| crystal | space group | system | functional | remark | result | experiment |
|---|---|---|---|---|---|---|
| ilmenite ZnSnO₃ | - | uniaxial ε_[0001] = -3%, ε⊥ = 0 | PBEsol | - | mean electron effective mass 0.20 m_e | - |
| InGaB2As4 | P1 | - | HSE06 | - | theoretical band gap 0.87 eV | - |
| In4BNP4 | R3m | -3.6% uniaxial strain along [0001], other dimensions held | r²SCAN | - | mean distance to the nearest neighbour 2.243 Å; shortest distance from B to its first shell of neighbours 1.912 Å; longest distance from B to its first shell of neighbours 1.912 Å | - |
| Pb3 S2 Te1 | C2/m | C2/m ordered phase | PET-OMat-S (machine-learned potential) | - | transverse speed of sound in a polycrystal 1.735 km/s; elastic Debye temperature 185.9 K | - |
| La8 S1 Se1 Te4 W2 | C2/m | - | optB88-vdW | - | density of states within about 0.4 eV of the Fermi level 0.779 states/eV per atom | - |
| Pt3Cu4 | R3m | +2% biaxial strain in the (0001) plane, other dimensions held | r²SCAN | doubtful | energy relative to the unstrained cell 15.68 meV/atom | - |
| Ge2 Pt2 Zn1 | P3̄m1 | - | PBEsol | - | density of states within about 0.2 eV of the Fermi level 0.435 states/eV per atom; elastic constant C11 152.7 GPa; elastic constant C12 147.2 GPa; elastic constant C13 122.4 GPa; elastic constant C33 195.4 GPa; elastic constant C44 32.43 GPa | - |
| Cu2 Nb1 Ta3 W2 | Pmm2 | - | HSE06 | - | density of states within about 0.2 eV of the Fermi level 0.742 states/eV per atom | - |
| Ge1 O4 W1 | Pnna | - | PBEsol | - | density 6.787 g/cm³; mean distance to the nearest neighbour 1.873 Å; lattice constant a 5.524 Å; lattice constant b 11.41 Å; lattice constant c 4.974 Å; mean distance from the Ge site to its 4 nearest neighbours 2.101 Å | - |
| Br2 N1 Sb1 Sr4 | P2₁/m | - | HSE06 | - | theoretical smallest direct gap 1.044 eV | - |
| Mg2SnS4 | I-42m | - | SG4 | - | mean electron effective mass 0.34 m_e | - |
| I5 P1 | P4/nmm | under an applied pressure of 4 GPa | r2SCAN+D4 | doubtful | density of states within about 0.4 eV of the Fermi level 0.544 states/eV per atom | - |
| Mg1 Pb1 S1 Se1 | P6̄m2 | - | LDA | - | volume 22.3 Å³/atom | - |
| RbKCu4Cl4I2 | Pm | +1.5% biaxial strain in the (100) plane | r2SCAN0 | - | theoretical smallest direct gap 4.399 eV | - |
| Sr2Mn4Si3Ge | Amm2 | at 2 GPa | r²SCAN | doubtful: the run may have ended in a false, metastable or unconverged electronic or spin state | density of states within about 0.2 eV of the Fermi level 0.530 states/eV per atom; spin polarisation near the Fermi level -19.94 %; largest spin moment on one atom 2.649 μB | - |
| Ga1 Ni1 Y2 | P4/mmm | - | MACE-MPA-0 (machine-learned potential) | - | bulk modulus 69 GPa | - |
| Cl8 Ge3 | F4̄3c | under an applied pressure of 6 GPa | HSE06+D3(BJ) | - | volume 22.8 Å³/atom | - |
| Co2 La2 Ni1 Pt1 | Imm2 | - | r²SCAN | - | density 8.807 g/cm³; mean distance to the nearest neighbour 2.581 Å | - |
| Ag4 Au5 Pd1 | P2/m | - | WC | - | density of states within about 0.2 eV of the Fermi level 0.315 states/eV per atom | - |
| C1 Si1 | P3m1 | [112̄0], [0001] shear strain component = +1.5% | LDA (VWN) | - | theoretical smallest direct gap 2.776 eV | unstrained C1 Si1 (cubic, F-43m): smallest direct gap = 6.0 eV (300 K) |
| Co1 Pt2 Si3 Ti3 | P3m1 | - | r²SCAN | - | formation energy -0.47 eV/atom | - |
| B3 Ga1 N2 P2 | - | two-dimensional structure, uniaxially strained in-plane by -2%, normal to a shortest lattice vector | vdW-DF3-opt2 | doubtful: the cell may not be fully relaxed | electron affinity 3.78 eV | - |
| ferroelectric LiNbO₃ | R3c | - | LDA | - | theoretical band gap 3.45 eV | optical gap = 3.8 eV (single crystal, onset of fundamental absorption, approximate) |
| RhAgP2O8 | C2/m | +1% biaxial strain in the (001) plane | r²SCAN | - | lattice constant a 8.048 Å; lattice constant b 5.260 Å; lattice constant c 6.889 Å; density 4.572 g/cm³; mean distance to the nearest neighbour 1.615 Å; shortest distance from O to its first shell of neighbours 1.503 Å | - |